First-principles data

compound & symmetry & case & method & remark & result \\
\hline
barium tungsten sulfide Ba3WS6 & Fm-3m, cubic & - & r²SCAN & - & harmonic average of the effective mass of holes over crystal directions 0.823 m_0 \\
Ni2AgIn & P-6m2 & -1.5% biaxial strain in the (0001) plane & PBEsol & - & lattice parameter a 4.928 Å; cell length c 8.866 Å; ρ 9.084 g/cm³; mean nearest-neighbour distance 2.539 Å; shortest In nearest-neighbour distance 2.600 Å; maximum first-shell bond length around indium 3.184 Å \\
K3RbF4 & Cmmm & - & PBE & - & ρ 2.781 g/cm³; mean nearest-neighbour distance 2.726 Å; lattice parameter a 7.784 Å; lattice constant b 11.00 Å; cell length c 3.887 Å; average K-site bond length (6 nearest neighbors) 2.734 Å \\
ordered PbZr0.5Ti0.5O3 & Amm2, orthorhombic & (001) plane strained biaxially by -0.75% & PBE & doubtful & conduction-band effective mass 0.34 m_0 \\